Within r2SCAN+D3(BJ)-ATM, AlBNP [#156] is found to have a theoretical smallest direct gap of 1.690 eV.